[r2SCAN+SOC] HfTi₂Zn₃ [P4/mmm], neutral Zn-on-Ti antisite, 24-atom cell, chemical potentials of the pure elements: defect formation energy = 0.63 eV